Crystal	Space group	Case	Functional	Remark	Density of states at the Fermi level [states/(eV atom)]
tetragonal niobium phosphide	I4$_{1}$md	freestanding 0.42-nm-diameter nanowire oriented along the [110] direction, wire stoichiometry Nb$_{2}$P$_{2}$, 4 atoms in the 1D unit cell	RPBE on rescaled r2SCAN geometries	the relaxation wasn't fully converged	0.546